Calculated properties

The reaction Zr(OCH3)3* + F* + CH3OH(g) → Zr(OCH3)4* + HF(g) at the added Zr atom (originally bonded to 6 F) on (100) surface of β-ZrF4 with one ZrF4 unit added (1.54 nm² surface cell) was studied in HSE06-D3(BJ)//r2SCAN+rVV10 (remark: not checked against measurements), where its reaction energy of the ligand's uptake equals 0.23 eV.